Computed values

cadmium(II) telluride in F$\bar{4}$3m, (111) biaxial tension, equal in-plane strains, zero out-of-plane normal stress; PBEsol; mean in-plane true stress (at 12% biaxial strain): 5.96 GPa; mean in-plane true stress (at 14% biaxial strain): 6.38 GPa
A-lanthanum(III) oxide, Sn$_\text{La}$ defect, charge -2, spin 1/2, about C1 symmetry, nucleus: La with 7 O at 2.32 to 2.81 Å, 4.03 Å from the atom with the most spin, mean of 2 alike; PBEsol on HSE06 geometries (remark: this charge is never the stable one); net spin on the atom (in its Voronoi cell): 0.007 electrons
free-standing θ-Al$_2$O$_3$($\bar{2}$01) slab (C2/m) with 4 cation layers, indexed with a = 11.8 Å, b = 2.9 Å, c = 5.6 Å, no adsorbates; r²SCAN+rVV10 (remark: not checked against measurements); surface energy (mean of both faces): 1.67 J/m2
Ge(100)-2×1 with each dimer capped by one OH and one H and all OH aligned along one side of the row, etch step (*Ge)2(*GeH)Ge(OH) + HCl(g) → (*Ge)(*GeH)GeCl(OH) + *GeH (HCl breaking the Ge-Ge back bond), reacting Ge with initial Ge–O 1.80 Å and Ge–Ge 2.44, 2.45, 2.52 Å, 2.45 Å bond cleaved, 1.28 nm² supercell; HSE06-D3(BJ)//r²SCAN+rVV10 (remark: r2SCAN+rVV10 missed its lab check on barriers; a higher saddle may lie on the way; a lower path may exist; the saddle covers only a later part of the step; the saddle covers only part of the step); reverse barrier: 1.70 eV